{"compound": "alpha-GeSe", "space_group": "Pnma", "system": "Te substituting for Ge, 1 in 16", "method": "r2SCAN meta-GGA", "remark": "doubtful: it includes the strain energy of another functional's geometry", "energy of substitution [eV]": 1.4}
{"compound": "Ge2PdY", "space_group": "P2_1/m", "system": "zirconium incorporated on the yttrium sublattice (ZrY), site fraction 1/8", "method": "r2SCAN+SOC", "remark": "doubtful: it includes the strain energy of another functional's geometry", "energy of substitution [eV]": 1.3}